First-principles data

crystal  case  method  remark  result
single adatom of Ru at a step of type A (square microfacet) on Ru(0001), its edge row having Ge in every third site  -  transition-state theory on PBEsol  the same calculation in r2SCAN+rVV10 missed its lab check on barriers; functionals disagree on its spin; the added element's arrangement is assumed  rate per path of hopping along the step's foot (25 °C) 1.3e-14 s⁻¹; rate per path of hopping along the step's foot (100 °C) 2.9e-09 s⁻¹; rate per path of hopping along the step's foot (250 °C) 0.0035 s⁻¹; rate per path of hopping along the step's foot (400 °C) 8.2 s⁻¹
reactant complex (RC) of MoCl5(g) + SiH3NHSiH3(g) → Mo(N(SiH3)2)Cl4(g) + HCl(g)  doublet; second reactant: a molecular model of an imide bridge; surface modeled: silicon nitride  ωB97X-D3(BJ)  -  Mo-Cl distance (bond that the reaction breaks) 2.28 Å; Mo-Cl Mayer bond order (bond that the reaction breaks) 1.11; H-N distance (bond that the reaction breaks) 1.02 Å; H-N Mayer bond order (bond that the reaction breaks) 0.88; Mo-N distance (bond that the reaction forms) 2.29 Å; Mo-N Mayer bond order (bond that the reaction forms) 0.42
amorphous In-Ga-Zn-O (In:Ga:Zn = 1:4:1)  O atom (of a hydroxyl; neighbours Ga at 1.85 Å (which has 4 O), In at 2.22 Å (6 O); H at 0.969 Å; 0.97 Å from the defect) at interstitial H (charge +1; as a hydroxyl; nearest metals Ga at 2.5 Å, In at 2.7 Å, Ga at 2.8 Å, In at 3.1 Å and Ga at 3.2 Å)  HSE06 on r2SCAN geometries  such values missed their lab check; a learned potential made the glass; the sign means little, as η is near 1  quadrupole coupling C_Q of ¹⁷O 7.28 MHz; field-gradient asymmetry η 0.86
amorphous In-Ga-Zn-O (In:Ga:Zn = 1:1:2)  O atom (bonded to 3 In; 3.26 Å from the defect) at an O vacancy (charge 0; the missing O was bonded to 3 In and 1 Zn; nearest metals In at 1.8 Å, Zn at 1.8 Å, In at 2.2 Å, In at 2.9 Å and Zn at 3.7 Å)  DFT (r2SCAN)  not checked against measurements; a learned potential made the glass; with the core hole its sign may differ  initial-state O 1s binding-energy shift (relative to its element's mean in the defect-free film) -0.26 eV; initial-state O 1s binding-energy shift (relative to the same atom without the defect) 0.02 eV
gas-phase reaction AlMe2Cl(PMe3) → AlMe2Cl + PMe3  -  ωB97M(2)//PBE0-D3(BJ)  this method missed its lab check  bond dissociation enthalpy at 298 K 101.3 kJ/mol
amorphous indium gallium oxide with an atomic In:Ga ratio of 1:2  O atom (bonded to 3 Ga; 2.88 Å from the defect) at an O vacancy holding two H (charge 0; as two H on metals; the missing O was bonded to 1 In and 2 Ga; nearest metals Ga at 1.9 Å, In at 2.4 Å, In at 3.1 Å, Ga at 3.3 Å and Ga at 3.4 Å)  LAK on r2SCAN geometries  such values missed their lab check; a learned potential made the glass; includes a lasting rearrangement of the glass  quadrupole coupling C_Q of ¹⁷O 5.91 MHz
shorted FeCAP made of (001)-oriented Pca21 Hf0.5Zr0.5O2 and (0001)-oriented, zirconium-terminated ZrB2 electrodes  film thickness 8 cation planes, chemically ordered alloy, AlB2-structured ZrB2 strained in-plane to match the film, atomically sharp interfaces, single-domain state, P measured from cubic fluorite  r2SCAN+rVV10  not checked against measurements; the film became distorted at an interface  out-of-plane polarization in the film's middle as a share of the bulk's 89 %
wet-etch step in which HF in water breaks the Ge-Si bond of the SiGe cluster model GeH2(SiH3)-SiH3  with 3 extra water molecules treated explicitly, 1 mol L⁻¹ etchant, direct pathway involving no adduct  ωB97M-V/SMD//B3LYP-D4  this method missed its lab check; ωB97M-V's barriers for Ge and SiGe are far above those from measured etch rates  Gibbs energy barrier at 25 °C (largest rise from the reactants or any minimum reached first) 173.9 kJ/mol; log10 of the Eyring rate per bond in s⁻¹ (25 °C, 1 mol/L of etchant) -17.7; log10 of the second-order Eyring rate constant per bond in L mol⁻¹ s⁻¹ (25 °C, dilute limit) -17.7
antipolar orthorhombic (Pbca) ZrO2  clamped to the polar phase's (001) plane at -2% biaxial strain, in its own lowest orientation  DFT (r2SCAN)  not checked against measurements  energy relative to the polar Pca21 film -37.9 meV per formula unit
silicon (Si)  V_{Si}-In_{Si} associate, defect charge -2, spin quantum number 1/2, local symmetry approx. C2h  PBEsol on HSE06 geometries  -  net spin on all the In atoms 0.01 electrons; net spin on all the Si atoms 0.99 electrons
C2H6 adsorbed on α-quartz SiO2(0001) with 9.7 geminal silanols per nm²  coverage 0.70 per nm², intact  RPBE-D3//r2SCAN+rVV10  the same calculation in r2SCAN+rVV10 missed its lab check  adsorption energy (negative if bound) -0.20 eV
HCl on the Si-precovered (4.8 atoms nm⁻²), Si-terminated tetragonal MoSi2(112) surface  periodic surface cell of 1.24 square nanometres  rev-vdW-DF2  -  net Bader charge on the adsorbate -0.08 e; work function change on adsorption 0.13 eV; highest harmonic wavenumber of the adsorbate 2442 cm-1
amorphous Al2O3 with 7.2 F per nm²  surface F atom (bonded to 2 Al; 2.4 Å below the adsorbate-free surface's top heavy atom) beside reacted BCl3 (split into BCl2 (on O) and Cl (on Al)), coverage 0.90 per nm²  r2SCAN on r2SCAN+rVV10 geometries  one small patch, and a learned potential made the glass; the surface is metastable, as it has a lower form; other products may be lower  Bader charge of F (ground state) -0.90 e; Bader charge of F (with the core hole, counting its charge) -0.08 e
clean (-111) surface of monoclinic HfO2  ordered monolayer of the alcohol C10H5F17O (R-OH → RO* + H*, R = 1H,1H,2H,2H-perfluorodecyl, H* on a surface anion), areal density 2.29 nm⁻², 1-molecule supercell  BEEF-vdW on rev-vdW-DF2 geometries  not checked against measurements  reaction energy per molecule (from the uncoated surface and the gas, negative if favourable) -2.00 eV
clean Mo(110)  reaction MoCl5 → MoCl4* + Cl* at a full inhibitor layer of p-toluidine (bound by toluidine → C7H8N* + ½ H2; 2.0 per nm²), 1.54 nm² periodic slab model  rev-vdW-DF2//r2SCAN+rVV10  not checked against measurements; the inhibitors move aside, over an unknown barrier  reaction energy (from the separated reactants to the adsorbed products) -2.34 eV
initially bare (100) surface of TiN after replacing 8.4 N per nm² with 2 O each  removal of one surface atom as Ti(g), in-plane supercell area: 0.71 nm2  rev-vdW-DF2//r2SCAN+rVV10  not checked against measurements; a rebuilt layer, which a real surface needn't reach; an upper bound  removal energy (at the easiest site found, with any ligands taken from the surface) 8.62 eV
amorphous In-Ga-Zn-O (In:Ga:Zn = 3:2:1)  O atom (bonded to 2 In, 1 Ga and 1 Zn at 2.03 to 2.24 Å), defect-free quenched configuration #2  DFT (r2SCAN)  such values missed their lab check; a learned potential made the glass  quadrupole coupling C_Q of ¹⁷O 3.01 MHz; field-gradient asymmetry η 0.47
Hf0.5Zr0.5O2:Ca (3.12 cat%) in the monoclinic P21/c phase with compensating V_O on 1.56% of sites  in-plane cell vectors of the polar phase's (001) plane scaled by +1% biaxial strain, own orientation of lowest energy, one special quasi-random Zr16Hf15CaO63 cell  r2SCAN+rVV10  -  effective coordination number of O 3.4; mean bond length of O 2.141 Å
reaction [Cr(C3H4N2)(H2O)5]³⁺ ⇌ [Cr(C3H4N2)(OH)(H2O)4]²⁺ + H⁺ in aqueous solution  ligand, in any protonation state: pyrazole  ωB97M-V/C-PCM//B3LYP-D4 with no outer waters and a literature proton hydration energy  the same calculation in ωB97M-V/SMD missed its lab check  pKa at 25 °C -11.9
amorphous indium zinc oxide with an atomic In:Zn ratio of 1:5  O atom (bonded to 4 Zn at 1.94 to 2.15 Å), defect-free quenched configuration #1  LAK on r2SCAN geometries  such values missed their lab check; a learned potential made the glass  quadrupole coupling C_Q of ¹⁷O 1.37 MHz
W(110)/a-Al2O3/W(110) stack with 6.2 additional O atoms per nm²  interface no. 1  DFT (PBEsol)  one small model of the interface; the same calculation in HSE06 failed its lab check  electron barrier from the Fermi level to the oxide's CBM 0.68 eV
gas-phase dissociation ZnEt(iBu) → ZnEt + iBu  -  ωB97M-V//ωB97X-D3(BJ)  not checked against measurements  bond dissociation energy at 0 K 2.95 eV
gas-phase reaction AsH2(tBu) + HF → AsH2F + isobutane  -  PBE0-D3(BJ)  not checked against measurements; the barrier from the reactants' complex may be much higher  activation enthalpy at 298 K (one step, from separated reactants) 216.5 kJ/mol; activation entropy at 298 K and 1 bar (one step, from separated reactants) -135 J/(mol K)
free pair of neutral cadmium and lanthanum atoms  lowest-energy state found, with respect to the isolated atoms  scalar-relativistic PBE0  not checked against measurements  interaction energy (0.35 Å apart) 9731.3 eV; interaction energy (0.4 Å apart) 6792.8 eV; interaction energy (0.45 Å apart) 4876.0 eV; interaction energy (0.5 Å apart) 3585.0 eV; interaction energy (0.6 Å apart) 1985.7 eV; interaction energy (0.7 Å apart) 1164.3 eV